| Compound | Symmetry | Case | Method | Result |
|---|---|---|---|---|
| L11 NiCu (11$\bar{2}$0) surface | #166 | d$_{slab}$ = 6.2 Å | PBEsol | density of states within about 0.2 eV of the Fermi energy 1.032 states/eV per atom |
| PdNb$_{2}$O$_{3}$S$_{3}$ | #8 | atomically thin sheet, 2 ML | r2SCAN | density of states within about 0.2 eV of the Fermi energy 0.130 states/eV per atom |
| HfWTe$_{8}$ (100) surface | #89 | d$_{slab}$ = 6.5 Å | PW91 | density of states within about 0.2 eV of the Fermi energy 0.740 states/eV per atom |
| face-centered cubic Ti | - | - | PBEsol | density of states within about 0.2 eV of the Fermi energy 1.645 states/eV per atom; average v$_{F}$ 3.566 10⁵ m/s |